Relaxed structures from a DFT study of interstitial H near the interface of amorphous Al2O3 on amorphous Si3N4

They can include metastable forms and reference structures, such as a clean host or a free molecule. Learned potentials proposed many of the starting structures, and made any amorphous part.

A periodic cell (Al52HN72O78Si54, net moment 1 μB), relaxed in r2SCAN:
257
Lattice="11 0 0 0 11 0 0 0 22.616" pbc="T T T"
Si 5.809 1.109 0.185
N 6.589 2.639 0.24
O 0.109 4.731 0.232
Si 0.878 6.194 0.162
N 4.528 4.821 0.257
N 10.759 1.911 0.461
O 0.012 7.519 0.54
N 0.129 10.228 0.476
Si 10.131 8.889 0.722
N 2.293 3.211 0.782
Si 5.99 4.166 0.76
Al 2.022 9.866 0.754
Al 8.857 2.364 0.968
O 8.572 0.588 1.084
Si 3.193 1.737 1.063
N 2.205 6.02 1.186
N 2.015 0.59 1.302
Si 3.153 4.602 1.274
Si 3.326 7.299 1.402
N 6.806 9.251 1.358
Si 0.369 0.643 1.572
N 8.804 6.004 1.635
N 5.975 0.435 1.785
N 2.539 8.67 2.015
Si 7.533 10.736 2.018
N 9.432 9.016 2.248
N 6.449 4.634 2.328
N 4.735 6.955 2.351
N 4.093 1.877 2.527
Si 8.162 4.72 2.65
Si 8.746 7.435 2.615
Si 5.866 8.306 2.556
N 8.858 3.147 2.68
N 3.689 4.464 2.951
N 0.025 0.259 3.205
Si 4.735 0.306 3.152
Si 5.111 5.422 3.157
N 4.876 9.492 3.226
N 7.161 7.454 3.289
Si 3.203 9.239 3.512
Si 9.727 10.14 3.607
N 8.13 10.844 3.636
Si 3.405 2.928 3.723
N 3.007 10.912 3.88
N 1.743 2.421 4.022
N 9.643 7.203 3.986
N 0.388 4.858 4.102
Si 1.5 0.717 4.167
Si 8.894 3.107 4.439
N 8.45 4.992 4.42
N 5.632 0.759 4.527
Si 10.203 5.785 4.674
Si 7.23 6.42 4.691
N 5.718 5.612 4.767
H 2.857 6.148 4.762
Si 7.226 0.48 4.973
Si 0.746 3.512 4.979
N 2.729 8.668 5.069
N 10.019 9.496 5.176
N 7.69 2.233 5.283
N 4.075 2.856 5.348
N 10.255 2.78 5.503
Si 9.37 7.94 5.524
N 1.293 0.046 5.743
Si 2.91 7.143 5.837
Si 4.915 1.431 5.89
N 7.657 7.508 5.93
Si 2.818 10.142 6.015
N 10.241 6.647 6.201
N 7.223 10.34 6.317
Si 5.218 5.544 6.414
Si 10.885 10.401 6.375
N 1.519 3.725 6.513
N 4.591 7.246 6.55
N 3.868 0.351 6.63
Si 3.194 3.473 6.702
Si 7.196 2.944 6.801
N 9.74 0.517 7.03
Si 7.163 8.695 7.044
N 3.793 5.001 7.072
N 6.072 1.689 7.179
Si 10.037 2.177 7.186
N 6.298 4.423 7.25
N 1.815 6.723 7.175
Si 8.354 10.713 7.55
Si 0.157 6.516 7.568
N 3.096 9.239 7.672
N 0.368 9.451 7.685
N 8.629 2.915 7.821
N 8.708 9.013 7.753
Si 4.375 8.128 7.985
N 3.514 2.571 8.142
Si 0.876 3.953 8.131
Si 3.53 0.868 8.229
Si 2.897 5.909 8.239
N 6.038 8.495 8.434
N 0.245 2.413 8.48
N 10.672 5.077 8.469
Si 1.776 9.717 8.626
Si 10.105 8.861 8.663
N 2.031 0.386 8.838
Si 6.262 1.178 8.826
Si 6.036 4.131 9.027
N 10.665 7.37 8.974
N 7.619 0.123 9.05
N 2.139 4.646 9.07
N 3.733 7.058 9.257
N 4.773 0.546 9.39
Si 8.287 3.297 9.474
N 6.689 2.62 9.579
Si 3.255 3.483 9.598
N 7.512 4.877 9.562
Si 1.172 1.586 9.696
N 4.655 4.4 9.983
Si 10.572 6.035 9.951
N 9.891 9.787 10.032
Si 6.105 8.491 10.183
N 1.592 9.193 10.261
Si 8.354 10.358 10.432
N 2.328 2.505 10.647
Al 3.063 8.174 10.653
N 9.326 3.108 10.83
O 6.251 6.789 10.798
Si 7.646 5.808 10.885
O 9.21 6.214 10.944
N 4.67 9.17 10.858
Si 4.576 10.908 10.944
N 0.252 0.877 10.98
Si 0.293 10.082 10.969
Al 4.589 5.838 11.081
O 0.701 5.916 11.074
N 7.408 9.069 11.121
Si 9.816 1.633 11.573
N 8.636 0.451 11.69
O 3.437 6.95 11.907
O 3.248 0.147 11.964
N 5.66 0.507 12.126
Al 2.624 1.804 12.324
Al 9.197 4.068 12.412
O 7.626 5.036 12.429
O 0.031 9.658 12.468
O 4.94 5.186 12.805
Al 0.908 5.831 12.774
Al 7.324 0.359 12.898
Al 7.245 8.51 12.916
O 3.956 2.811 13.099
O 9.799 2.373 13.197
O 10.52 4.765 13.284
Al 5.326 1.812 13.442
O 1.947 4.474 13.37
Al 4.662 10.304 13.36
Al 4.251 7.326 13.468
O 6.115 7.286 13.456
O 1.401 1.737 13.723
O 1.137 7.23 13.705
Al 9.902 9.769 13.703
Al 6.456 5.536 13.812
O 8.833 8.312 13.764
O 7.061 1.83 13.942
Al 0.575 3.392 13.92
Al 3.645 4.44 13.943
O 3.878 8.923 13.941
O 6.586 9.889 13.871
O 8.713 10.949 14.264
O 4.457 0.636 14.49
Al 8.777 1.749 14.849
O 3.778 6.21 14.761
O 0.218 9.886 14.925
Al 0.852 8.23 15.016
Al 0.961 0.557 15.051
O 7.829 6.004 15.073
O 5.923 4.316 15.159
Al 8.786 7.458 15.364
O 8.723 3.458 15.511
Al 7.434 10.286 15.544
O 10.475 1.291 15.722
O 0.517 3.608 15.7
O 3.364 3.714 15.671
O 10.495 7.401 15.94
O 2.302 0.151 16.112
Al 4.224 0.282 16.199
Al 7.435 4.6 16.178
Al 3.078 6.792 16.236
O 2.156 8.3 16.209
O 8.088 8.798 16.324
O 8.138 0.891 16.441
O 6 10.707 16.449
Al 4.924 3.485 16.517
O 1.736 5.708 16.613
Al 10.039 3.6 16.672
Al 1.946 3.952 16.694
O 4.845 1.781 16.911
Al 0.146 6.323 17.187
Al 6.591 1.329 17.299
Al 2.292 9.741 17.271
Al 9.88 0.823 17.363
O 6.782 3.215 17.361
O 9.762 5.215 17.381
O 6.794 5.692 17.561
O 4.149 6.833 17.632
O 3.948 10.124 17.59
O 9.568 2.504 17.981
O 4.52 4.186 18.113
O 9.521 10.215 18.102
Al 5.841 6.988 18.215
Al 8.187 8.967 18.217
O 1.476 3.434 18.32
O 6.352 8.624 18.304
O 0.451 0.816 18.366
O 1.316 9.283 18.621
Al 5.396 10.115 18.611
O 6.693 0.39 18.841
Al 6.29 4.356 18.764
O 0.766 6.454 18.82
O 8.949 7.463 18.825
Al 9.184 5.767 19.34
Al 3.66 6.19 19.265
Al 10.963 10.307 19.317
Al 1.448 1.917 19.42
Al 9.193 3.158 19.546
O 7.902 4.473 19.603
O 3.238 1.778 19.682
Al 3.996 3.357 19.663
O 10.332 4.467 19.791
O 5.377 6.138 19.815
Al 1.082 4.812 19.933
Al 1.261 7.826 19.871
O 2.926 4.787 19.997
O 3.08 7.696 19.965
O 7.967 9.442 20.138
O 5.683 3.412 20.196
O 4.513 10.15 20.153
Al 7.891 0.298 20.29
O 8.091 2.083 20.363
O 10.846 8.786 20.431
O 9.772 0.26 20.499
Al 9.201 8.166 20.61
O 1.374 0.507 20.695
Al 3.298 0.323 20.941
O 1.026 3.125 20.927
O 9.088 6.436 21.072
Al 7.197 3.388 21.235
O 1.127 6.324 21.169
Al 4.09 8.678 21.153
O 5.917 8.071 21.467
Al 10.933 0.508 21.742
O 6.73 0.068 21.77
Al 5.33 6.31 21.841
O 2.847 9.733 21.858
Al 7.064 9.259 22.094
O 6.845 5.22 22.196
O 8.793 3.696 22.274
O 8.846 8.743 22.311
N 4.175 1.196 22.364
Al 8.735 5.455 22.5
O 3.913 7.42 22.464
Si 0.795 3.243 22.586

A periodic cell (Al52HN72O78Si54, net moment 1 μB), relaxed in r2SCAN:
257
Lattice="11 0 0 0 11 0 0 0 22.616" pbc="T T T"
Si 5.846 1.137 0.217
N 6.622 2.68 0.215
O 0.124 4.75 0.237
Si 0.887 6.212 0.159
N 4.532 4.847 0.272
N 10.75 1.935 0.419
N 0.144 10.245 0.43
O 0.023 7.539 0.53
Si 10.141 8.914 0.691
N 2.295 3.229 0.785
Si 6.002 4.192 0.754
Al 2.023 9.9 0.758
Al 8.821 2.386 0.953
O 8.616 0.588 1.07
Si 3.186 1.749 1.072
N 2.215 6.047 1.192
N 1.988 0.617 1.342
Si 3.155 4.62 1.282
Si 3.341 7.321 1.419
N 6.909 9.138 1.368
Si 0.319 0.658 1.515
N 8.741 6.043 1.582
N 6.084 0.573 1.797
N 2.522 8.688 2.031
Si 7.528 10.71 1.962
N 9.47 9.051 2.227
N 6.437 4.656 2.34
N 4.737 6.998 2.4
N 4.061 1.889 2.543
Si 5.918 8.339 2.534
Si 8.152 4.787 2.639
Si 8.73 7.48 2.561
N 8.866 3.218 2.684
Si 4.91 0.404 3.045
N 3.676 4.49 2.976
N 10.942 0.304 3.148
Si 5.101 5.444 3.17
N 4.885 9.57 3.161
N 7.193 7.465 3.341
Si 3.236 9.284 3.473
Si 9.688 10.139 3.609
N 8.113 10.846 3.607
Si 3.381 2.94 3.722
H 10.716 7.768 3.686
N 9.882 7.208 3.771
N 2.892 10.95 3.898
Si 1.359 0.829 4.044
N 1.696 2.504 3.974
N 0.403 4.942 4.264
Si 8.911 3.141 4.432
N 8.457 5.129 4.412
N 5.634 0.754 4.536
Si 10.172 5.87 4.722
Si 7.191 6.455 4.729
N 5.682 5.64 4.798
Si 7.253 0.531 4.932
Si 0.731 3.537 5.025
N 2.768 8.788 5.117
N 10.02 9.466 5.166
N 7.679 2.284 5.259
N 4.034 2.795 5.354
N 10.243 2.769 5.503
Si 2.742 10.491 5.598
N 1.183 0.23 5.665
Si 4.912 1.396 5.898
N 7.529 7.565 5.97
Si 9.178 8.151 6.053
N 10.151 6.743 6.231
N 7.279 10.362 6.245
Si 5.194 5.491 6.44
Si 10.895 10.411 6.352
Si 2.94 7.819 6.486
N 3.834 0.283 6.623
N 1.507 3.658 6.556
Si 6.458 8.811 6.621
Si 3.178 3.415 6.716
N 4.62 7.19 6.748
Si 7.195 2.916 6.811
N 9.736 0.473 7.048
N 3.776 4.934 7.072
N 6.077 1.637 7.172
Si 10.03 2.126 7.19
N 1.83 6.694 7.189
N 6.285 4.372 7.274
Si 0.148 6.487 7.548
Si 8.383 10.549 7.509
N 8.948 8.935 7.601
N 0.532 9.446 7.617
N 8.635 2.884 7.822
N 3.198 8.955 7.839
N 3.533 2.519 8.149
Si 3.563 0.83 8.23
Si 0.862 3.896 8.161
Si 2.905 5.818 8.25
Si 4.54 7.968 8.282
N 0.244 2.35 8.504
N 10.677 5.057 8.454
N 6.133 8.48 8.538
Si 10.265 8.865 8.623
Si 1.874 9.659 8.647
N 2.09 0.323 8.847
Si 6.311 1.079 8.805
N 10.773 7.362 8.969
N 7.643 10.982 9.003
Si 6.045 4.037 9.06
N 2.135 4.576 9.089
N 4.809 0.456 9.365
N 3.783 6.859 9.411
Si 8.308 3.239 9.486
N 6.727 2.517 9.578
Si 3.269 3.421 9.613
N 7.508 4.795 9.596
Si 1.2 1.521 9.7
Si 10.598 6.034 9.943
N 4.676 4.294 10.025
N 9.946 9.77 9.978
Si 6.195 8.466 10.255
N 1.631 9.153 10.282
Si 8.406 10.311 10.414
N 2.344 2.444 10.65
Al 3.074 8.113 10.732
N 9.371 3.08 10.826
O 6.295 6.754 10.832
Si 7.673 5.767 10.886
O 9.216 6.236 10.884
N 4.707 9.103 10.893
Si 4.601 10.851 10.942
N 0.292 0.823 10.996
Si 0.32 10.037 10.971
Al 4.581 5.802 11.056
O 0.715 5.891 11.075
N 7.484 9.049 11.185
N 8.659 0.439 11.64
Si 9.854 1.598 11.562
O 3.273 0.102 11.947
O 3.444 6.896 11.975
N 5.689 0.458 12.112
Al 2.662 1.757 12.326
Al 9.231 4.007 12.431
O 7.688 5.006 12.435
O 0.004 9.57 12.441
O 4.984 5.154 12.802
Al 0.944 5.802 12.774
Al 7.364 0.315 12.867
Al 7.299 8.467 12.959
O 3.993 2.774 13.084
O 9.829 2.326 13.188
O 10.562 4.72 13.276
Al 5.364 1.773 13.423
O 1.991 4.448 13.359
Al 4.723 10.255 13.371
Al 4.304 7.286 13.497
O 6.16 7.25 13.481
O 1.439 1.707 13.718
O 1.153 7.199 13.71
Al 9.938 9.719 13.722
Al 6.5 5.497 13.808
O 8.876 8.266 13.796
O 7.101 1.793 13.909
Al 0.629 3.365 13.918
Al 3.69 4.408 13.933
O 6.62 9.859 13.875
O 3.923 8.886 13.957
O 8.75 10.914 14.237
O 4.491 0.604 14.475
Al 8.812 1.717 14.832
O 3.826 6.171 14.782
O 0.274 9.862 14.904
Al 1.001 0.534 15.05
Al 0.891 8.202 15.022
O 5.961 4.28 15.149
O 7.869 5.97 15.079
Al 8.821 7.422 15.393
O 8.756 3.429 15.492
Al 7.469 10.267 15.537
O 10.508 1.262 15.706
O 0.554 3.575 15.693
O 3.392 3.679 15.655
O 10.532 7.393 15.954
O 2.342 0.13 16.105
Al 4.263 0.259 16.189
Al 7.467 4.571 16.176
Al 3.109 6.766 16.242
O 2.196 8.279 16.208
O 8.11 8.778 16.319
O 8.171 0.871 16.421
O 6.035 10.694 16.43
Al 4.951 3.461 16.5
O 1.761 5.684 16.595
Al 10.071 3.583 16.656
Al 1.981 3.931 16.686
O 4.88 1.761 16.892
Al 0.181 6.303 17.189
Al 6.622 1.308 17.284
Al 2.336 9.723 17.266
Al 9.917 0.812 17.35
O 6.821 3.194 17.352
O 9.792 5.198 17.358
O 6.809 5.677 17.555
O 4.162 6.828 17.647
O 3.989 10.111 17.587
O 9.6 2.493 17.971
O 9.574 10.193 18.05
O 4.549 4.165 18.089
Al 5.86 6.976 18.218
Al 8.213 8.964 18.202
O 1.509 3.425 18.312
O 6.369 8.612 18.291
O 0.492 0.808 18.353
O 1.353 9.275 18.611
Al 5.422 10.104 18.626
Al 6.312 4.333 18.742
O 6.71 0.389 18.832
O 0.827 6.446 18.81
O 8.983 7.45 18.789
Al 9.19 5.764 19.33
Al 3.671 6.218 19.285
Al 10.983 10.291 19.281
Al 1.482 1.915 19.41
Al 9.221 3.149 19.538
Al 4.017 3.369 19.646
O 7.92 4.464 19.59
O 3.271 1.788 19.683
O 10.352 4.475 19.77
O 5.386 6.145 19.821
Al 1.105 4.816 19.926
Al 1.285 7.829 19.866
O 2.95 4.796 19.984
O 3.101 7.718 19.994
O 8.011 9.45 20.061
O 5.7 3.417 20.184
O 4.528 10.169 20.158
Al 7.901 0.289 20.29
O 9.797 0.267 20.449
O 8.111 2.08 20.357
O 10.867 8.785 20.404
Al 9.215 8.181 20.577
O 1.41 0.533 20.7
O 1.048 3.146 20.918
Al 3.333 0.351 20.953
O 9.088 6.452 21.047
Al 7.217 3.401 21.211
O 1.145 6.331 21.166
Al 4.115 8.707 21.17
O 5.931 8.09 21.441
Al 10.941 0.531 21.698
O 6.754 0.059 21.781
Al 5.343 6.333 21.834
O 2.881 9.765 21.885
O 8.808 3.726 22.247
O 6.841 5.247 22.182
Al 7.066 9.238 22.164
O 8.879 8.785 22.259
N 4.197 1.211 22.396
Al 8.714 5.48 22.469
O 3.946 7.456 22.495
Si 0.801 3.263 22.575

A periodic cell (Al52HN72O78Si54, net moment 1 μB), relaxed in r2SCAN:
257
Lattice="11 0 0 0 11 0 0 0 22.616" pbc="T T T"
Si 0.877 6.2 0.137
Si 5.843 1.155 0.219
N 6.626 2.692 0.225
O 0.102 4.747 0.231
N 4.526 4.849 0.261
N 10.733 1.934 0.41
N 0.125 10.245 0.445
O 0.019 7.527 0.508
Si 10.147 8.89 0.711
Al 2.006 9.909 0.737
N 2.28 3.235 0.771
Si 5.999 4.211 0.754
Al 8.794 2.384 0.961
O 8.614 0.572 1.132
Si 3.175 1.761 1.056
N 2.192 6.041 1.178
N 1.983 0.623 1.326
Si 3.145 4.626 1.263
Si 3.291 7.329 1.404
N 6.904 9.151 1.391
Si 0.32 0.675 1.503
N 8.779 6.074 1.697
N 6.069 0.601 1.811
N 2.462 8.695 2.017
Si 7.485 10.718 1.985
N 6.42 4.68 2.339
N 9.534 8.993 2.28
N 4.676 7.015 2.387
N 4.035 1.902 2.537
Si 5.835 8.363 2.519
N 8.828 3.187 2.681
Si 8.133 4.765 2.667
Si 8.635 7.522 2.663
Si 4.878 0.428 3.042
N 3.658 4.506 2.96
N 10.937 0.345 3.148
N 4.811 9.607 3.126
Si 5.076 5.47 3.162
N 7.059 7.507 3.358
Si 3.164 9.314 3.449
Si 9.689 10.192 3.527
Si 3.363 2.965 3.705
N 8.095 10.798 3.657
N 1.666 2.553 3.947
N 2.845 10.98 3.907
Si 1.343 0.884 4.069
N 9.406 7.284 4.142
N 0.34 5.013 4.157
Si 8.842 3.135 4.434
N 5.602 0.76 4.537
N 8.399 5.001 4.452
Si 10.097 5.868 4.724
Si 7.179 6.445 4.71
N 5.657 5.642 4.784
H 10.995 8.898 4.825
Si 7.198 0.496 4.971
Si 0.694 3.621 4.96
N 2.671 8.812 5.092
N 10.191 9.469 5.132
N 7.663 2.24 5.296
N 4.011 2.811 5.332
N 10.224 2.827 5.472
Si 2.741 10.512 5.61
N 1.192 0.291 5.709
Si 9.189 7.969 5.76
Si 4.894 1.43 5.901
N 7.506 7.466 6.032
N 10.169 6.684 6.276
N 7.181 10.321 6.299
Si 5.173 5.566 6.424
Si 10.92 10.508 6.427
N 1.489 3.728 6.487
Si 2.889 7.836 6.461
N 3.846 0.29 6.623
Si 3.159 3.46 6.681
N 4.58 7.279 6.689
Si 7.166 2.979 6.825
N 9.684 0.538 6.955
N 3.752 4.986 7.026
Si 7.06 8.699 7.084
N 6.05 1.694 7.18
Si 10.008 2.213 7.154
N 1.778 6.74 7.223
N 6.28 4.463 7.288
N 8.787 8.975 7.54
Si 8.333 10.705 7.502
Si 0.115 6.478 7.609
N 0.405 9.436 7.642
N 8.623 2.962 7.814
N 3.126 9.009 7.787
N 3.481 2.536 8.104
Si 0.888 3.889 8.113
Si 3.537 0.847 8.228
Si 2.89 5.846 8.231
Si 4.483 8.026 8.229
N 0.249 2.346 8.431
N 10.722 5.037 8.489
N 6.106 8.484 8.543
Si 10.113 8.833 8.624
Si 1.803 9.663 8.643
N 2.05 0.325 8.817
Si 6.263 1.189 8.833
N 7.6 0.075 8.994
N 2.141 4.582 9.043
N 10.561 7.322 9.012
Si 6.071 4.176 9.094
N 4.779 0.541 9.394
N 3.729 6.909 9.353
Si 8.317 3.351 9.501
N 6.732 2.634 9.563
Si 3.26 3.432 9.586
Si 1.167 1.53 9.689
N 7.516 4.938 9.689
N 9.848 9.803 9.934
N 4.646 4.327 10.004
Si 10.71 5.968 9.989
N 1.54 9.131 10.246
Si 6.085 8.452 10.296
Si 8.328 10.367 10.413
N 2.304 2.477 10.621
Al 2.992 8.094 10.719
N 9.396 3.061 10.789
O 6.078 6.801 10.782
N 4.592 9.129 10.797
Si 0.245 10.046 10.932
N 0.245 0.819 10.958
O 9.449 5.762 11.048
O 0.92 6.009 11.04
Si 7.714 5.974 11.01
Si 4.532 10.86 10.957
Al 4.537 5.807 11.062
N 7.39 9.105 11.146
N 8.617 0.469 11.64
Si 9.83 1.62 11.59
O 3.183 0.157 11.853
O 3.401 6.892 11.966
N 5.657 0.375 12.142
Al 9.317 4.265 12.196
Al 2.651 1.783 12.306
O 10.927 9.538 12.384
O 7.656 4.972 12.471
O 4.943 5.168 12.816
Al 1.041 5.79 12.763
Al 7.358 0.249 12.88
Al 7.379 8.315 12.874
O 4.018 2.741 13.086
O 9.902 2.291 13.193
O 10.631 4.72 13.226
O 2.017 4.391 13.349
Al 5.354 1.705 13.438
Al 4.313 7.205 13.489
O 6.164 7.211 13.504
Al 4.86 10.148 13.451
O 1.464 1.687 13.714
O 1.186 7.176 13.727
Al 9.954 9.685 13.732
Al 6.511 5.457 13.809
O 8.918 8.223 13.807
O 7.085 1.714 13.936
Al 0.586 3.32 13.88
Al 3.698 4.367 13.948
O 3.942 8.821 13.928
O 6.677 9.759 13.864
O 8.77 10.88 14.234
O 4.499 0.523 14.485
Al 8.833 1.705 14.789
O 3.819 6.129 14.805
O 0.319 9.84 14.868
Al 1.028 0.519 15.036
Al 0.912 8.177 15.032
O 7.875 5.947 15.108
O 5.961 4.252 15.162
Al 8.833 7.392 15.402
O 8.755 3.395 15.498
Al 7.497 10.227 15.532
O 10.531 1.229 15.705
O 0.545 3.56 15.67
O 3.392 3.634 15.666
O 10.547 7.381 15.966
O 2.351 0.116 16.122
Al 4.272 0.23 16.201
Al 7.479 4.543 16.178
O 2.213 8.261 16.224
Al 3.115 6.742 16.256
O 8.129 8.747 16.337
O 8.194 0.838 16.413
O 6.056 10.651 16.436
Al 4.955 3.434 16.5
Al 10.071 3.56 16.644
O 1.766 5.659 16.604
Al 1.967 3.904 16.667
O 4.909 1.731 16.882
Al 0.182 6.271 17.183
Al 9.918 0.79 17.336
Al 6.65 1.28 17.267
Al 2.341 9.707 17.275
O 6.849 3.162 17.366
O 9.793 5.173 17.359
O 6.813 5.649 17.581
O 3.996 10.089 17.601
O 4.166 6.805 17.666
O 9.607 2.471 17.97
O 4.574 4.131 18.096
O 9.567 10.177 18.067
Al 5.864 6.951 18.238
Al 8.214 8.944 18.213
O 1.496 3.416 18.308
O 6.376 8.59 18.314
O 0.49 0.791 18.36
O 1.343 9.263 18.612
Al 5.438 10.091 18.627
Al 6.331 4.287 18.736
O 6.729 0.38 18.835
O 0.821 6.434 18.805
O 8.974 7.438 18.832
Al 3.663 6.227 19.305
Al 10.976 10.278 19.279
Al 1.48 1.905 19.403
Al 9.187 5.759 19.374
Al 9.225 3.139 19.523
O 7.922 4.455 19.619
O 3.272 1.788 19.683
Al 4.029 3.367 19.654
O 10.348 4.467 19.781
Al 1.106 4.8 19.899
O 5.368 6.165 19.861
Al 1.273 7.82 19.857
O 2.95 4.788 19.974
O 3.087 7.73 19.997
O 7.999 9.444 20.104
O 5.711 3.418 20.206
O 4.542 10.174 20.162
Al 7.906 0.291 20.294
O 8.135 2.085 20.39
O 10.864 8.779 20.418
O 9.794 0.253 20.453
Al 9.211 8.177 20.606
O 1.414 0.534 20.709
Al 3.339 0.357 20.946
O 1.043 3.139 20.912
O 9.094 6.449 21.094
Al 7.239 3.42 21.224
O 1.143 6.314 21.151
Al 4.11 8.714 21.168
O 5.918 8.107 21.478
Al 10.941 0.524 21.693
O 6.761 0.078 21.801
Al 5.336 6.347 21.837
O 2.885 9.78 21.883
O 6.848 5.287 22.227
Al 7.07 9.253 22.169
O 8.795 3.758 22.302
O 8.873 8.777 22.297
N 4.198 1.223 22.393
Al 8.727 5.511 22.546
O 3.913 7.462 22.488
Si 0.784 3.264 22.561
